Formula, Space group, Case, Functional, Average nearest-neighbour interatomic distance [Å], Height difference between the highest and lowest nuclei in the film [Å], Minimum distance between any two atoms [Å]
In2GaAs3(11-20) surface, "P3m1, #156", d_slab = 6.4 Å, GGA-PBE, 2.573, 4.916, 2.457
Zn5S4Te(1 0 0) surface, "I-4m2, #119", d_slab = 7.8 Å, r²SCAN, 2.315, 6.906, 2.267